PBE0-D3(BJ)//ωB97X-D3(BJ) predicts that the gas-phase dissociative ionization e⁻ + InEt2Cl → InEtCl + C2H5⁺ + 2 e⁻ (remark: not checked against measurements) has a minimum energy thermochemically required for the reaction at 0 K of 10.41 eV.

PBEsol ΔSCF on HSE06+D3(BJ) geometries predicts that a Hf atom (bonded to 6 O at 1.96 to 2.17 Å; 5.2 Å into the amorphous HfO2 from the interface) in a stack of a-HfO2/1L-WS2 heterostructure (remark: atoms' shifts narrowly missed their lab check; one small model of the interface; the frozen core made Hf's shifts 21% too large in test molecules) has a Hf 4f binding energy shift relative to the average inside the amorphous HfO2 of -0.30 eV, an initial-state component of the hafnium 4f chemical shift from the mean peak position inside the amorphous HfO2 of -0.35 eV and a final-state term of ΔE_B(Hf 4f) relative to the mean line inside the a-HfO2 of 0.05 eV.

rev-vdW-DF2 predicts that Ru in place of one W atom 1.5 Å below the W(100) surface has a height of the ruthenium atom over the uppermost atoms of the pristine surface of -1.41 Å, a distance of Ru from the ideal lattice position of 0.16 Å, a shortest Ru–W distance of 2.50 Å, a net Bader charge of Ru of -0.64 e and a maximum relaxation distance of any host atom of 0.11 Å.

transition-state theory on r2SCAN+rVV10 gives diethyl sulfide adsorbed on bare Cu(111) (0.88 nm² cell, gas at 10 Pa) a log10 of the fractional coverage of physisorbed or chemisorbed intact molecules in equilibrium with the gas at 250 °C, not counting reactions of -1.0.

r2SCAN+rVV10 gives the reaction H(g) + F* → HF(g) (abstraction by a radical) at a surface Si atom on 4H-SiC(0001) with H on all other sites (neighbouring Si site occupied by H, cell area 0.98 nm²) a Bader partial charge of the reacting silicon atom at the transition state of 2.85 e, a Bader partial charge of the reacting fluorine atom at the transition state of -0.84 e and a Bader partial charge of the reacting hydrogen atom at the transition state of 0.46 e.

PBE0-D3(BJ)/SMD//B3LYP-D4 predicts that HF + Ge(OH)3(OGeF2(OH)) → GeF3(OH) + Ge(OH)4 (in water) (purely implicit solvation in pure water, undissociated molecules at 1 M) (remark: checked against only a few measurements; the continuum hydrates HF too weakly) has a reaction free energy at 25 °C of -10.8 kJ mol⁻¹.

rev-vdW-DF2 predicts that AlMeCl2 adsorbed on bare Co(0001) (coverage 1.19 per nm², reacted: split into AlCH3 (on Co) and 2 × Cl (on Co), 2 Al-Cl bonds opened) has a shortest Al_ads–Co_surf bond distance of 2.41 Å.

HSE predicts that a vacancy of Si in zinc-blende SiGe [F-43m] (an ordered alloy, charge -1, spin 3/2, about Td symmetry, nucleus: Ge with 3 Si at 2.42 Å, with the most spin, mean of 4 alike) has a spin density integrated over the atom's Voronoi cell of 0.368 electrons, a s contribution to the site's PAW-sphere spin magnetisation of 0.063 electrons, an atomic p spin population ρ_p (PAW sphere) of 0.152 electrons and a d-orbital spin population in the atom's PAW sphere of 0.002 electrons.